First-principles data

indium arsenide InAs (space group P4_2/mnm, No. 136)
functional: G₀W₀@r²SCAN (with r²SCAN's spin-orbit coupling added)
computed lowest direct energy gap at the G0W0 level including spin–orbit interaction: 0.37 eV
computed direct QP gap minus fundamental QP gap (G_0W_0, SOC included): 0.00 eV

NaBaAgSiTe4 (space group I-4, No. 82)
functional: r2SCAN meta-GGA
computed band gap Eg: 1.10 eV

Ca2SnTeO7 (space group Imma)
functional: HSE06 hybrid DFT
E_form: -2.08 eV per atom

yttrium gallium carbide Y3GaC (space group Pm-3m, No. 221)
functional: DFT-LDA
density: 5.36 g/cm³
energy relative to competing phases: 14 meV/atom
DOS at EF: 0.19 per eV per atom